DFT results

hydrogenated a-SiCN containing 21 atom % H (Si₄₆N₃₂C₂₆H₂₈ supercell), one CH4 molecule, at one cell's lowest site, centred 2.3 Å from the nearest atom of the undisturbed glass, closest contact H to H 1.98 Å / PBE0-D3(BJ) on r2SCAN+rVV10 geometries (remark: not checked against measurements; the glass is a bond-switching model; for the intact gas, which may also react with the glass) / insertion energy (from the gas phase, negative when bound): -0.20 eV
cobalt disilicide (CoSi₂) (space group Fm3̄m), Au_Co / DFT (r2SCAN) (remark: not checked against measurements) / E_sol(Au), μ_Au = E_bulk(Au), μ_Co = E_bulk(Co): 1.80 eV
SiO₂ glass with six Si atoms per OH group (represented by Si₃₆O₇₅H₆), one H2O molecule, at one cell's lowest site, centred 2.35 Å from the nearest atom of the undisturbed glass, closest contact O to H 1.59 Å / r2SCAN on r2SCAN+rVV10 geometries (remark: not checked against measurements; the glass is a bond-switching model) / insertion energy (from the gas phase, negative when bound): -0.61 eV
interstitial Al in p-OSG (SiCOH), CH3/Si = 2/3, charge 0, mean over cells' lowest sites / r2SCAN+rVV10 on r2SCAN geometries (remark: not checked against measurements; the glass is a bond-switching model) / E_sol (ref. bulk Al): 2.13 eV / incorporation energy relative to an isolated Al atom: -1.61 eV
tantalum (Ta) (space group Im3̄m), Al_Ta / optB86b-vdW on r2SCAN geometries (remark: not checked against measurements) / dissolution energy of Al, referenced to bulk Al: -0.18 eV
interstitial Cu in amorphous Ge₂As₃Se₅, charge -1, Fermi level at mid-gap, mean over cells' lowest sites / PBEsol on r2SCAN geometries (remark: not checked against measurements; a learned potential made the glass; the guest binds to a flaw of the glass in some cells; the glass settled further in some cells) / E_sol (ref. bulk Cu): 0.42 eV / incorporation energy relative to an isolated Cu atom: -3.66 eV
hydrogenated amorphous carbon (a-C:H) with 36% H (modelled as C96H54), one H2O molecule, at one cell's lowest site, centred 2.38 Å from the nearest atom of the undisturbed glass, closest contact H to H 2.19 Å / r2SCAN+rVV10 (remark: not checked against measurements; the glass is a bond-switching model; for the intact gas, which may also react with the glass) / insertion energy (from the gas phase, negative when bound): -0.58 eV / ZPE correction to the solution energy: 0.07 eV
rhodium (Rh) (space group Fm3̄m), I bound to a monovacancy, I next to 12 Rh, including the vacancy's formation, I taken from HI with release of H2 / PBEsol on rescaled r2SCAN geometries (remark: not checked against measurements) / energy of solution ΔE_sol (ZPE not included): 2.26 eV / solution energy E_sol with r²SCAN ZPE: 2.27 eV
Ca interstitial in hydrogenated amorphous silicon nitride (a-SiN:H, 20 at.% H), charge 0, mean over cells' lowest sites / HSE06 on r2SCAN geometries (remark: not checked against measurements; the glass is a bond-switching model; the guest binds to a flaw of the glass in some cells) / incorporation energy relative to an isolated Ca atom: -3.78 eV
extra Ga atom in methyl-doped organosilicate glass (SiCOH) at one CH3 to three Si, charge 0, mean over cells' lowest sites / r2SCAN+rVV10 on r2SCAN geometries (remark: not checked against measurements; the glass is a bond-switching model) / E_sol (ref. bulk Ga): 2.50 eV / incorporation energy relative to an isolated Ga atom: -0.54 eV
nickel monoaluminide (NiAl) (space group Pm3̄m), Cl at a vacancy trap on the Ni sublattice, Cl next to 8 Al and 6 Ni, including the vacancy's formation, Cl taken from HCl with release of H2, removed Ni referred to the pure element / RPBE on rescaled r2SCAN geometries (remark: not checked against measurements) / energy of solution ΔE_sol (ZPE not included): 4.56 eV / solution energy E_sol with r²SCAN ZPE: 4.53 eV
interstitial In in OH-containing a-SiO₂ at one OH group per six Si, charge +2, Fermi level at mid-gap, mean over cells' lowest sites / HSE06 on r2SCAN geometries (remark: not checked against measurements; the glass is a bond-switching model) / incorporation energy relative to an isolated In atom: 0.29 eV
molybdenum disilicide (MoSi₂) (space group I4/mmm), Au_Si / PBEsol on r2SCAN geometries (remark: not checked against measurements; may not be converged with the cell's size) / E_sol(Au), μ_Au = E_bulk(Au), μ_Si = E_bulk(Si): 2.73 eV
hydrogenated amorphous silicon, with 10% H (modelled as H12Si108), one H2 molecule, at one cell's lowest site, centred 2.29 Å from the nearest atom of the undisturbed glass, closest contact H to H 2.27 Å / r2SCAN+rVV10 (remark: not checked against measurements; a learned potential made the glass) / insertion energy (from the gas phase, negative when bound): -0.01 eV / ZPE correction to the solution energy: 0.06 eV
iridium (Ir) (space group Fm3̄m), Cu_Ir / RPBE on r2SCAN geometries (remark: not checked against measurements) / dissolution energy of Cu, referenced to bulk Cu: 0.39 eV
organosilicate glass (SiCOH) with 25% of its bridges as Si-CH₂-Si (Si₃₂C₁₆O₄₈H₃₂ model), one Ne atom, at one cell's lowest site, centred 2.53 Å from the nearest atom of the undisturbed glass, closest contact Ne to H 2.58 Å / PBE0-D3(BJ) on r2SCAN+rVV10 geometries (remark: not checked against measurements; the glass is a bond-switching model) / insertion energy (from the gas phase, negative when bound): -0.08 eV